[r2SCAN] CdLiBi (P4/nmm): formation energy from the elements = -0.26 eV atom⁻¹
[PBE] Lu2Ru3Si5 (Ibam, orthorhombic): formation energy from the elements = -0.81 eV atom⁻¹